Simulation summary

At the PET-OMat-S (machine-learned potential) level, AuCu2AsSe2S2 (No. 35) shows a shear modulus (VRH average) of 11.48 GPa, an E_VRH of 32.45 GPa, a highest Gamma-point phonon wavenumber of the calculated cell of 276.6 1/cm and an excess enthalpy over a mechanical mixture of P-42m AuCu2AsS4 and P-42m AuCu2AsSe4 of 5.789 meV atom⁻¹.